First-principles data

With r2SCAN+rVV10, we obtain for octafluorocyclobutane adsorbed on fluorinated β-Ga2O3(010), with 2.9 terminal F and 8.7 bridging F per nm² (coverage 0.73 × 10¹⁴ cm⁻², molecular state) (remark: the surface is metastable, as it has a lower form) a minimum non-bonding separation of adsorbate F from surface Ga of 2.53 Å and a maximum change in C–F bond length upon adsorption of 0.021 Å.